Q: What does PBEsol give for W3Mo4 [R3m]?
A: The unit-cell parameter a is 4.441 Å and the lattice constant c is 19.00 Å.

Task: estimate the r2SCAN result for Zr_Y (6-fold site) in Y4As2S3 [P-6m2] (1 of 12 replaced).
Answer: substitution energy 1.61 eV

Task: estimate the PBE+D3 result for Hg2Zn3SeTe4 (010) [Imm2] (4.3 Å thick film).
Answer: conduction band minimum below the vacuum level 3.36 eV

Q: What does HSE06 give for SiGe (11-20) [P-3m1] (4.0 Å film with H-terminated surfaces)?
A: The computed VBM–CBM gap is 3.43 eV.
In the lab, Si0.5Ge0.5 (alloy, amorphous) shows an optical gap of 1.43 eV (film, hydrogenated a-Si,Ge:H, about 50 at.% Ge, magnetron sputtered, Tauc plot).